Compound  Space group  Theory  Result
Cl4 O3 U2  C2/m  r2SCAN+rVV10  energy relative to competing phases -21 meV atom⁻¹
B3 Be1 F1 O5  Pc  r²SCAN  energy relative to competing phases 27 meV atom⁻¹
Ge2 Li2 O7 Zr1  P-1  r²SCAN  energy relative to competing phases 62 meV atom⁻¹
Ga1 Ir3 Se5  Pmn21  r2SCAN+rVV10  energy relative to competing phases 13 meV atom⁻¹
TlSr2PoO6  P21/c  r²SCAN  energy relative to competing phases 11 meV atom⁻¹; density of states at the Fermi energy 0.15 per eV per atom
Y4Os3Ga5  Amm2  r²SCAN  energy relative to competing phases 40 meV atom⁻¹; density of states at the Fermi energy 0.64 per eV per atom
Cd3 La2 Pb3  Pmmm  r²SCAN  energy relative to competing phases 8 meV atom⁻¹
CsLaTc2O6  Fm-3m  r2SCAN+rVV10  energy relative to competing phases 115 meV atom⁻¹